Q: What does r²SCAN give for Mo migration by the vacancy mechanism in IrAl [Pm-3m] (on Al's site, paired with a vacancy of Al)?
A: The Bader charge of Mo (at the transition state) is 1.06 e, the magnetic moment of Mo (at the transition state) is 1.09 μB, the relaxation volume (at the transition state) is 7.5 Å³ and the shortest Mo-Ir distance (at the transition state) is 2.27 Å.